{"formula": "TiVCoAl", "sg": "F-43m", "xc": "MACE-MPA-0+D3(BJ) (machine-learned potential)", "Hill shear modulus [GPa]": 80.93, "VRH-averaged elastic modulus E [GPa]": 212.2, "stiffness matrix element C11 [GPa]": 280.7, "stiffness matrix element C12 [GPa]": 140.7, "stiffness matrix element C44 [GPa]": 89.15, "Voigt-Reuss-Hill Poisson ratio ν_VRH": 0.311}
{"formula": "monoclinic Rb3Tl3Cl2Br4", "sg": "Cm", "xc": "PET-OMat-S (machine-learned potential)", "formation energy from the elements [eV/atom]": -1.5}
{"formula": "(110) tetragonal Sc3Ru2Ni surface", "sg": "P4/mmm", "case": "slab thickness = 6.7 Å", "xc": "WC", "remark": "doubtful: it includes the strain energy of another functional's geometry", "surface energy per unit area [J m⁻²]": 2.2}
{"formula": "tetragonal TaNb2Ge2", "sg": "P4/mbm", "case": "Al incorporated on the Ge sublattice, site fraction 1/12", "xc": "HSE06", "N(E) within ~0.4 eV of EF [states/eV per atom]": 0.405}
{"formula": "monoclinic Li2TiO3", "sg": "C2/c", "xc": "r2SCAN", "minimum interatomic distance [angstrom]": 1.953}
{"formula": "Ce2S3", "case": "(001) thin film, ≈8-Å-thick layer", "xc": "HSE06", "IP [eV]": 5.3}
{"formula": "orthorhombic CsLa2CuSe4", "sg": "Cmcm", "case": "P incorporated on the Se sublattice (next to 1 Cu), site fraction 1/16", "xc": "r2SCAN", "substitution energy E_sub [eV]": 2.5}
{"formula": "trigonal Nb2MoCN2", "sg": "P3m1", "case": "neutral Mo vacancy defect, 24-atom cell, μi = μi(pure element)", "xc": "HSE06", "remark": "doubtful: it includes the strain energy of another functional's geometry", "ΔEf [eV]": 6.3}
{"formula": "(11-20) trigonal LaCu2InO4 surface", "sg": "P-3m1", "case": "slab thickness = 9.0 Å", "xc": "PBEsol", "surface energy per unit area [J m⁻²]": 0.6}
{"formula": "tetragonal Rb2SrCaAs2", "sg": "P-4m2", "case": "Si incorporated on the As sublattice, site fraction 1/8", "xc": "AM05", "net spin magnetic moment per cell [μB]": 1}
{"formula": "monoclinic Ge4S2SeTe", "sg": "Cc", "case": "Sb incorporated on the Te sublattice, site fraction 1/4", "xc": "HSE06", "remark": "doubtful: it includes the strain energy of another functional's geometry", "substitution energy E_sub [eV]": 1.1}
{"formula": "TaSe2", "sg": "P-6m2", "case": "Br substituting for Se (site 1 of 4), 1 in 24", "xc": "HSE06+D3(BJ)", "N(E) within ~0.4 eV of EF [states/eV per atom]": 0.518}
{"formula": "(001) orthorhombic CaLa2Zn surface", "sg": "Immm", "case": "slab thickness = 12.3 Å", "xc": "r2SCAN+SOC", "surface energy per unit area [J m⁻²]": 1.0}
{"formula": "triclinic Zr4Ti3N7", "sg": "P-1", "case": "neutral Zr on the Ti site (site 1 of 2), supercell size: 28 atoms", "xc": "r2SCAN", "average outward breathing displacement of the defect's nearest neighbours [angstrom]": 0.051, "maximum host-atom displacement [angstrom]": 0.060}
{"formula": "La2Mo2C3", "sg": "C2/m", "case": "(010) surface, 8.6 Å film", "xc": "BEEF-vdW", "remark": "doubtful: it includes the strain energy of another functional's geometry", "surface energy per unit area [J m⁻²]": 1.6}
{"formula": "(100) tetragonal MoGeSi surface", "sg": "P4/nmm", "case": "slab thickness = 13.6 Å", "xc": "optB88-vdW", "E_vac − EF [eV]": 4.8}